Calculated properties

W3Mo5N8 (space group Pm)
functional: LDA
density of states within about 0.4 eV of the Fermi level: 0.367 states/eV per atom

Si3Ge8C (space group Pm)
functional: PBE+D3(BJ)
density of states within about 0.4 eV of the Fermi level: 0.094 states/eV per atom

Mo (molybdenum) (space group I4/mmm)
functional: WC
density of states within about 0.4 eV of the Fermi level: 0.952 states/eV per atom

C₂NbTa (space group P6̄)
functional: GGA-PBE
density of states within about 0.4 eV of the Fermi level: 0.514 states/eV per atom